DFT results

formula  symmetry  system  theory  remark  result
AlAsGaSb  P3m1  -  GGA-PBE  -  a-axis length 4.211 angstrom; lattice constant c 6.951 angstrom; ρ 4.564 g/cc; average nearest-neighbour interatomic distance 2.549 angstrom
MoN₅Nb₄  R-3m  pressurized to 20 GPa  revPBE  doubtful  density of states within about 0.2 eV of the Fermi energy 0.456 states/eV per atom